GFN1-xTB (tight binding) predicts that In5GaAl2N8 (space group Cm) (-2.4% isotropic strain within the (001) plane) has an atomic volume of 15.0 Å^3/atom.
PBE+D3(BJ) gives ZrPtSe4 (space group P2/m) (external pressure of 3 GPa) an atomic volume of 20.8 Å^3/atom.
PBEsol gives Hf3SnO8 (space group P-4m2) an atomic volume of 11.0 Å^3/atom.
PBE+D3(BJ) predicts that WNbS3Te (space group P-6m2) (ε_[11-20] = -1.6%, uniaxial) has an atomic volume of 19.1 Å^3/atom.
GFN1-xTB (tight binding) predicts that Ge5Si (space group P-3m1) (-3% isotropic strain within the (0001) plane) has an atomic volume of 23.0 Å^3/atom.
PBEsol gives MnNiSe2 (space group P-3m1) an atomic volume of 15.8 Å^3/atom.
SevenNet-0+D3(BJ) (machine-learned potential) gives Pt3Ta2Se8 (space group Pbam) (-2% isotropic strain within the (001) plane) an atomic volume of 20.5 Å^3/atom.
PET-OMat-S (machine-learned potential) predicts that InB3N2As2 (space group R3m) (external pressure of 12 GPa) has an atomic volume of 11.7 Å^3/atom.